Computed values

We ran r²SCAN on Sc2MgN (11-20) (No. 194) (6.4 Å thick layer) and found that its electronic density of states near the Fermi level (within about 0.2 eV) is 0.982 states/eV per atom.

When VMoAs4 (Cm) is calculated with LDA, the electronic density of states near the Fermi level (within about 0.2 eV) is 0.545 states/eV per atom.

When Pd4Pt5Ru (101) (No. 123) (10.8 Å thick layer) is calculated with HSE06 (remark: doubtful), the electronic density of states near the Fermi level (within about 0.2 eV) is 0.958 states/eV per atom.

When a thin film exposing the (0001) face of Au2Pt3 (~12 Å thick ({111} of the parent cubic lattice), outermost Pt replaced by Pd) is calculated with r²SCAN, the electronic density of states near the Fermi level (within about 0.2 eV) is 0.698 states/eV per atom.